{"formula": "HfTaSnTe₆", "sg": "P3m1", "xc": "rev-vdW-DF2", "mean density of states in a window of roughly ±0.2 eV centred on EF [states/eV per atom]": 0.596}
{"formula": "ordered Mg₀.₂₅Hg₀.₅Zn₀.₂₅Te", "sg": "R3m", "case": "R3m order with 20% unlike pairs", "xc": "r²SCAN", "volume per atom [Å³/atom]": 33}
{"formula": "VW₃S₄Te₄", "sg": "Pm", "xc": "r2SCAN+D3(BJ)", "volume per atom [Å³/atom]": 22}
{"formula": "CaZnAsI", "sg": "R3̄m", "case": "+3.6% shear strain between [1-100] and [0001]", "xc": "LDA", "CBM effective mass [m_e]": 0.14}
{"formula": "TiRuPtAl", "sg": "I-4m2", "xc": "HSE", "remark": "without LO-TO splitting", "highest optical phonon frequency at Γ [1/cm]": 335}
{"formula": "NaCdBr₃", "sg": "R3̄", "xc": "LDA", "remark": "doubtful", "mh* (harmonic average over directions) [m_e]": 1.319}
{"formula": "ZnCu₂O₃", "sg": "Cmmm", "xc": "RPA@r2SCAN", "formation energy [eV per atom]": -0.7}
{"formula": "NbMoInC", "sg": "P3̄m1", "xc": "PET-OMAD-S (machine-learned potential)", "formation energy [eV per atom]": -0.3}